Simulation summary

Calculations on Pd4CuAl (C2/m) with r2SCAN yield a principal EFG component Vzz at the Cu site of 1.13 ×10²¹ V/m², an EFG asymmetry parameter η at the Cu site of 0.26, a magnitude of the Cu quadrupole coupling constant of 6.04 MHz, a maximum copper nuclear quadrupole resonance (NQR) frequency of 3.05 MHz, a principal EFG component Vzz at the Al site of -0.42 ×10²¹ V/m² and an EFG asymmetry parameter η at the Al site of 0.18.
Calculations on Cu5AlSi (Cmcm) with r2SCAN yield a principal EFG component Vzz at the Al site of 1.99 ×10²¹ V/m², an EFG asymmetry parameter η at the Al site of 0.99, a magnitude of the Al quadrupole coupling constant of 7.07 MHz, a maximum aluminum nuclear quadrupole resonance (NQR) frequency of 1.87 MHz, a principal EFG component Vzz at the Si site of -2.78 ×10²¹ V/m² and an EFG asymmetry parameter η at the Si site of 0.96.
Calculations on Ag3CrF6 (R-3c) with r2SCAN+U yield a principal EFG component Vzz at the Ag site of -3.11 ×10²¹ V/m², an EFG asymmetry parameter η at the Ag site of 0.36, a principal EFG component Vzz at the Cr site of 0.43 ×10²¹ V/m², an EFG asymmetry parameter η at the Cr site of 0.00, a magnitude of the Cr quadrupole coupling constant of 1.57 MHz and a maximum chromium nuclear quadrupole resonance (NQR) frequency of 0.784 MHz.
With r2SCAN, we obtain for ordered BaGa1.5Al2.5 (P-4m2) a principal EFG component Vzz at the Ba site of 3.90 ×10²¹ V/m², an EFG asymmetry parameter η at the Ba site of 0.19, a magnitude of the Ba quadrupole coupling constant of 22.2 MHz and a maximum barium nuclear quadrupole resonance (NQR) frequency of 11.2 MHz.
Calculations on Sr3CaBi2O9 (P-1) with r2SCAN yield a principal EFG component Vzz at the Ca site of -1.16 ×10²¹ V/m², an EFG asymmetry parameter η at the Ca site of 0.61, a magnitude of the Ca quadrupole coupling constant of 1.14 MHz and a maximum calcium nuclear quadrupole resonance (NQR) frequency of 0.236 MHz.
With r2SCAN, we obtain for Y5CuW8O32 (C2) a principal EFG component Vzz at the Cu site of 2.94 ×10²¹ V/m², an EFG asymmetry parameter η at the Cu site of 0.58, a magnitude of the Cu quadrupole coupling constant of 15.6 MHz and a maximum copper nuclear quadrupole resonance (NQR) frequency of 8.24 MHz.
With r2SCAN, we obtain for AlTiTaO6 (P-31c) a principal EFG component Vzz at the Al site of 0.176 ×10²¹ V/m², an EFG asymmetry parameter η at the Al site of 0.00, a magnitude of the Al quadrupole coupling constant of 0.623 MHz, a maximum aluminum nuclear quadrupole resonance (NQR) frequency of 0.187 MHz, a principal EFG component Vzz at the Ti site of 1.81 ×10²¹ V/m² and an EFG asymmetry parameter η at the Ti site of 0.00.
Calculations on Ca2FeRuB2 (P-4m2) with r2SCAN+rVV10 yield a principal EFG component Vzz at the Ru site of 11.4 ×10²¹ V/m², an EFG asymmetry parameter η at the Ru site of 0.00, a magnitude of the Ru quadrupole coupling constant of 127 MHz, a maximum ruthenium nuclear quadrupole resonance (NQR) frequency of 38.1 MHz, a principal EFG component Vzz at the B site of 1.18 ×10²¹ V/m² and an EFG asymmetry parameter η at the B site of 0.24.